We ran DFT-r2SCAN on Sn2Si4C5Ge [P3m1, #156] (+3.6% equibiaxial strain in (10-10), other strain components zero) and found that its average nearest-neighbor distance is 2.017 Å, its shortest C–X distance (X in the first shell) is 1.905 Å and its distance from C to its farthest first-shell neighbor is 2.298 Å.
When Co2Al5 [P63/mmc, #194] (+3% equibiaxial strain in (0001), other strain components zero) is calculated with DFT-r2SCAN, the average nearest-neighbor distance is 2.422 Å, the shortest Co–X distance (X in the first shell) is 2.376 Å and the distance from Co to its farthest first-shell neighbor is 3.016 Å.
We ran DFT-PBEsol on Tl3AsSe3 [R3m, #160] (shear strain of +0.75% between the [1-100] and [11-20] directions) and found that its average nearest-neighbor distance is 2.718 Å, its shortest As–X distance (X in the first shell) is 2.415 Å and its distance from As to its farthest first-shell neighbor is 2.416 Å.
We ran DFT-r2SCAN on AlMoN2 [P-3m1, #164] (constrained to the VMoN2 lattice) and found that its average nearest-neighbor distance is 2.070 Å and its average distance from the Al site to its 6 nearest neighbors is 2.016 Å.